Computed values

| compound | symmetry | system | functional | remark | result |
|---|---|---|---|---|---|
| rhodium silicide | Pnma | dissolved Ge, chemical-potential range limited by precipitation of the pure elements or by vacancies forming spontaneously, without other compounds as competing phases | PBEsol on r²SCAN geometries | not checked against measurements | activation energy for interstitial diffusion at equilibrium under Rh-rich conditions, referenced to the most stable site 5.02 eV; activation energy for interstitial diffusion at equilibrium under Si-rich conditions, referenced to the most stable site 3.25 eV |
| Al_Si near the SiO2/Al0.25Ga0.75N heterointerface on the polar faces | - | amorphous SiO2 on Al0.25Ga0.75N(000-1) (N face), interface no. 2, 5.7 Å from the interface into the SiO2, site with 4 O nearest neighbours | HSE06 | one site in one model; includes a wider rearrangement of the stack; involves a charge at which the stack's own anions bond to each other; not converged with the cell's size; this method missed its lab check; includes rebonding | mass-weighted distortion ΔQ (+2/0) 19.0 amu^½ Å |
| amorphous phase of Zr2Al2O7 | - | one H2 molecule, at one cell's bottleneck, in a ring of 3 Al, 2 Zr and 5 O atoms, centred 1.17 Å from the nearest atom of the undisturbed glass, closest contact H to O 1.74 Å, at the transition state | r²SCAN+rVV10 | a learned potential made the glass; bonds of the glass change; for the intact gas, which may also react with the glass; a lower path may be missing | net AIM charge on the molecule -0.06 e; molecular bond length 0.759 Å; maximum host-atom displacement 1.18 Å; glass strain energy 1.35 eV |
| shorted FeCAP made of (111)-oriented Pca21 ZrO2 and Ru(0001) electrodes | - | 6 cation planes thick, hcp Ru strained to fit the film, abrupt single-domain model, polarization counted from cubic fluorite, with 1/2 H added for each outermost cation at its top interface, polarized away from the top interface | TASK on r²SCAN+rVV10 geometries | not checked against measurements | top-contact Schottky barrier for electrons minus that of the stoichiometric contact 0.14 eV |